Simulation summary

With r2SCAN+U, we obtain for Rb2NaMn3F12 (space group P-1) a compression modulus of 35 GPa.

Calculations on ScVAu4 (space group P4/mmm) with r²SCAN yield a compression modulus of 138 GPa.